{"compound": "Mg2 Ti5", "space_group": "C2/m", "system": "ε_[010] = +2.25%, uniaxial", "method": "EAM (force field)", "elastic strain energy [meV atom⁻¹]": 1.250, "uniaxial stress σ (positive in tension) [GPa]": 0.985}
{"compound": "Ag1 Au1", "space_group": "P21/m", "method": "HSE06", "N(E) within ~0.2 eV of EF [states/eV per atom]": 0.240, "mean Fermi velocity ⟨vF⟩ [10⁵ m/s]": 12.79}
{"compound": "Ba2 Bi1 N6 Sc1", "space_group": "P4/mmm", "system": "ε_[110] = +1.6%, uniaxial", "method": "r²SCAN+SOC", "mean atomic volume [A^3/atom]": 16.2}
{"compound": "F6 In1 Li2 Rb1", "space_group": "R-3", "method": "SevenNet-0 (machine-learned potential)", "remark": "without LO-TO splitting", "highest Γ-point phonon frequency [1/cm]": 442}